Calculated properties

According to r2SCAN+U+rVV10, Cs2CoCl4 (Pnma) has a formation enthalpy of -1.8 eV/atom.

According to r2SCAN, BaZn<sub>2</sub>SnGe (I4mm) has a formation enthalpy of -0.4 eV/atom.

At the r2SCAN+rVV10 level, LiCeCl<sub>5</sub> (C2/c) shows a formation enthalpy of -2.2 eV/atom.

At the r2SCAN+rVV10 level, Ni2SnTe3 (P-3m1) shows a formation enthalpy of -0.2 eV/atom.

According to r2SCAN+rVV10, CsRbSiOSeS (C2/m) has a formation enthalpy of -1.7 eV/atom.

At the r2SCAN level, NaCeGa<sub>4</sub>S<sub>8</sub> (Fddd) shows a formation enthalpy of -1.2 eV/atom.

According to r2SCAN, K<sub>2</sub>GeSi<sub>6</sub>O<sub>15</sub> (Cc) has a formation enthalpy of -2.8 eV/atom.

According to r2SCAN, Y<sub>6</sub>Sc<sub>2</sub>Zn (P4<sub>2</sub>/mnm) has a formation enthalpy of 0.0 eV/atom.

At the r2SCAN level, Ni3Cu3Al2 (Pmmm) shows a formation enthalpy of -0.3 eV/atom.

At the r2SCAN+rVV10 level, Y4Se2S (R-3m) shows a formation enthalpy of -1.8 eV/atom.

At the r2SCAN level, Ba<sub>4</sub>CuAg<sub>3</sub> (Pmm2) shows a formation enthalpy of -0.2 eV/atom.

At the r2SCAN level, TiV<sub>4</sub>Cr (P2<sub>1</sub>/m) shows a formation enthalpy of 0.0 eV/atom.

According to r2SCAN, PbCdF<sub>6</sub> (P-31c) has a formation enthalpy of -2.2 eV/atom.

According to r2SCAN+U+rVV10, KSrCoCl<sub>5</sub> (C2/c) has a formation enthalpy of -2.0 eV/atom.

At the r2SCAN level, Sm<sub>2</sub>Mn<sub>12</sub>P<sub>7</sub> (P-6) shows a formation enthalpy of -0.8 eV/atom.

At the r2SCAN level, Sr<sub>3</sub>Cu<sub>6</sub>Ga<sub>5</sub> (Immm) shows a formation enthalpy of -0.3 eV/atom.

According to r2SCAN+rVV10, CsLiThTe<sub>3</sub> (Cmcm) has a formation enthalpy of -1.4 eV/atom.

At the r2SCAN level, SrPd<sub>3</sub>Au<sub>2</sub> (P6/mmm) shows a formation enthalpy of -0.5 eV/atom.

At the r2SCAN level, Zr<sub>5</sub>Fe<sub>2</sub>Sb (I4/mcm) shows a formation enthalpy of -0.2 eV/atom.

According to r2SCAN, TiTaMo<sub>6</sub> (Amm2) has a formation enthalpy of -0.1 eV/atom.

At the r2SCAN+rVV10 level, La<sub>4</sub>PTe<sub>2</sub>Se (P2/m) shows a formation enthalpy of -2.0 eV/atom.

At the r2SCAN level, Zn2Ga6Sn (C2/m) shows a formation enthalpy of 0.1 eV/atom.

According to r2SCAN, La<sub>2</sub>Rh<sub>3</sub>AgSn<sub>4</sub> (P-4m2) has a formation enthalpy of -0.7 eV/atom.

According to r2SCAN, ZrVW (Imma) has a formation enthalpy of -0.1 eV/atom.